{"formula": "Zn2V3O8", "sg": "P63mc", "xc": "DFT (HSE06)", "HSE06 starting-point band gap for G0W0 [eV]": 2.41}
{"formula": "KFeTi3O8", "sg": "Cm, no. 8", "xc": "DFT (HSE06)", "HSE06 starting-point band gap for G0W0 [eV]": 3.73}
{"formula": "Mg3NiO4", "sg": "Pm-3m, no. 221", "xc": "DFT (HSE06)", "HSE06 starting-point band gap for G0W0 [eV]": 5.08}
{"formula": "beta-Mn2V2O7", "xc": "DFT (HSE06)", "HSE06 starting-point band gap for G0W0 [eV]": 2.17}
{"formula": "BaMn2O4", "sg": "P2_1/m, no. 11", "xc": "DFT (HSE06)", "HSE06 starting-point band gap for G0W0 [eV]": 3.05}
{"formula": "SrV2O5", "sg": "Pmmn", "xc": "DFT (HSE06)", "HSE06 starting-point band gap for G0W0 [eV]": 3.34}
{"formula": "Mg3FeO4", "sg": "C2/m", "xc": "DFT (HSE06)", "HSE06 starting-point band gap for G0W0 [eV]": 2.97}
{"formula": "Fe9O10", "sg": "P-1, no. 2", "xc": "DFT (HSE06)", "HSE06 starting-point band gap for G0W0 [eV]": 1.72}
{"formula": "NiMnF6", "sg": "R-3", "xc": "DFT (HSE06)", "HSE06 starting-point band gap for G0W0 [eV]": 3.69}
{"formula": "Ti2VO4", "sg": "C2/c, no. 15", "case": "start: HSE06", "xc": "DFT (HSE06)", "HSE06 starting-point band gap for G0W0 [eV]": 2.02}
{"formula": "Ca2V3O8", "sg": "C2/m, no. 12", "xc": "DFT (HSE06)", "HSE06 starting-point band gap for G0W0 [eV]": 2.47}
{"formula": "Ti3VO8", "sg": "C222, no. 21", "xc": "DFT (HSE06)", "HSE06 starting-point band gap for G0W0 [eV]": 2.59}